Au_Cu substitutional defect at the Σ5(210)[001] STGB in fcc Cu, 30-site bicrystal (narrowest width 3.6 Å, GBs 12 Å apart) with one Au per 0.14 nm² of GB, stretched normal to the GB plane at 0 K with the lateral cell vectors frozen by RPBE (remark: not checked against measurements; too small to tell from the scatter between runs) => relative difference in ideal tensile strength (segregated minus clean boundary) -1.4 %